Computed values

cubic SnTiBa2O6 (space group Fm-3m, no. 225); SevenNet-0 (machine-learned potential); formation energy from the elements: -2.69 eV atom⁻¹